Compound & Symmetry & System & Functional & Work function [eV] \\
\hline
CuMgP & P6$_3$mc, #186 & (10$\bar{1}$0) surface, film thickness 10.2 Å & DFT (LDA) & 4.62 \\